Calculated properties

* FeCo3 [R-3m, rhombohedral], (11-20)-oriented surface, 3.7 Å film: HSE06 (remark: doubtful: it includes the strain energy of another functional's geometry) surface energy 2.16 J/m2
* Sc3Ru2IrAl3 [P-62m, hexagonal], (10-10)-oriented surface, 5.9 Å film: PET-OMat-S (machine-learned potential) surface energy 1.59 J/m2
* Cd2HgZn2Se5 [R3m, rhombohedral], (11-20)-oriented surface, 4.2 Å film: HISS (remark: doubtful: it includes the strain energy of another functional's geometry) surface energy 0.24 J/m2
* KScO2 [P63/mmc], (11-20) surface, 6.4 Å film: r2SCAN surface energy 1.02 J/m2
* Ca2LaZn2Ga2 [R-3m, rhombohedral], (11-20)-oriented surface, 6.6 Å film: r2SCAN surface energy 1.02 J/m2
* Ni4CuSe8 [F-43m], (001) surface, 9.9 Å film: r2SCAN surface energy 0.33 J/m2
* BeZn3S4 [I-42m, tetragonal], (100)-oriented surface, 13.1 Å film: r2SCAN surface energy 1.46 J/m2
* Co2Ga2Sn [P-3m1, trigonal], (0001)-oriented surface, 4.9 Å film: MACE-MPA-0 (machine-learned potential) surface energy 1.34 J/m2
* Pt7Ag5 [P2/m, monoclinic], (100)-oriented surface, 11.9 Å film: EAM (force field) surface energy 2.11 J/m2
* CsVCl6 [C2/m, monoclinic], (010)-oriented surface, 17.2 Å film: HSE03 (remark: doubtful: it includes the strain energy of another functional's geometry) surface energy 0.03 J/m2
* MgNiP [P4/nmm, tetragonal], (100)-oriented surface, 5.6 Å film: r2SCAN surface energy 1.20 J/m2
* CeRh2Sn2 [P4/nmm, tetragonal], (100)-oriented surface, 4.4 Å film: mBEEF (remark: doubtful: it includes the strain energy of another functional's geometry) surface energy 0.92 J/m2
* Ir3Se2Te4 [C2/m], (110) surface, 7.7 Å film: LDA (remark: doubtful: it includes the strain energy of another functional's geometry) surface energy 1.47 J/m2
* K6AsBi [P-6m2, hexagonal], (11-20)-oriented surface, 11.9 Å film: WC (remark: doubtful: it includes the strain energy of another functional's geometry) surface energy 0.29 J/m2
* MgCd2Se2Te [P3m1], (11-20) surface, 6.6 Å film: PBEsol surface energy 0.36 J/m2
* BaRh2B2 [I4/mmm, tetragonal], (101)-oriented surface, 7.3 Å film: rev-vdW-DF2 (remark: doubtful: it includes the strain energy of another functional's geometry) surface energy 1.59 J/m2
* SrPdNiGa5 [Imm2, orthorhombic], (010)-oriented surface, 17.8 Å film: HSE12s (remark: doubtful: it includes the strain energy of another functional's geometry) surface energy 1.12 J/m2
* Y2ZnGa3 [P3m1, trigonal], (11-20)-oriented surface, 6.5 Å film: PBEsol surface energy 1.37 J/m2
* Sr2Pd4As3 [I-4m2, tetragonal], (100)-oriented surface, 6.4 Å film: PET-OMAD-S (machine-learned potential) surface energy 1.05 J/m2
* Ti2NbCN2 [I4mm, tetragonal], (110)-oriented surface, 6.4 Å film: HSE06 (remark: doubtful: it includes the strain energy of another functional's geometry) surface energy 1.50 J/m2
* K3F2Br [Immm, orthorhombic], (100)-oriented surface, 6.4 Å film: SevenNet-0 (machine-learned potential) surface energy 0.27 J/m2
* LaZnNiGe2 [I-4m2, tetragonal], (100)-oriented surface, 4.1 Å film: PBEsol surface energy 1.31 J/m2
* TiRuP [P-62m, hexagonal], (10-10)-oriented surface, 5.4 Å film: HSE06 (remark: doubtful: it includes the strain energy of another functional's geometry) surface energy 2.73 J/m2
* CdHgS2 [P3m1], (11-20) surface, 4.1 Å film: PET-OMat-S (machine-learned potential) surface energy 0.18 J/m2
* Mg3Zn2In [P4/mmm, tetragonal], (110)-oriented surface, 9.2 Å film: MS-B86bl (remark: doubtful: it includes the strain energy of another functional's geometry) surface energy 0.73 J/m2
* Zr2N2Te [P63/mmc, hexagonal], (11-20)-oriented surface, 5.5 Å film: LDA (remark: doubtful: it includes the strain energy of another functional's geometry) surface energy 1.45 J/m2
* LaPdAuSn2 [P21/m, monoclinic], (010)-oriented surface, 4.6 Å film: HISS+SOC (remark: doubtful: it includes the strain energy of another functional's geometry) surface energy 0.98 J/m2
* CuFe2S3 [Pnma], (010) surface, 9.6 Å film: HISS (remark: doubtful: it includes the strain energy of another functional's geometry) surface energy 0.04 J/m2
* Ce2Si7 [Cmmm], (110) surface, 22.8 Å film: HSE06 (remark: doubtful: it includes the strain energy of another functional's geometry) surface energy 1.08 J/m2
* Mo2Ru4CuAl [R-3m, rhombohedral], (11-20)-oriented surface, 10.6 Å film: HSE06 (remark: doubtful: it includes the strain energy of another functional's geometry) surface energy 2.97 J/m2
* Fe3Co3Ni [R3m], (11-20) surface, 4.9 Å film: r2SCAN surface energy 2.43 J/m2
* Sc4RhNi2 [R-3m, rhombohedral], (0001)-oriented surface, 21.6 Å film: HSE06 (remark: doubtful: it includes the strain energy of another functional's geometry) surface energy 1.02 J/m2